Simulation summary

Formula	Symmetry	Case	Method	Atomic volume [Å^3/atom]
monoclinic GeCSe4	Cc	-	MACE-MPA-0 (machine-learned potential)	28.6
rhombohedral PdCoSe2	R-3m	-1.2% equibiaxial strain in (0001)	DFT-PBEsol	17.3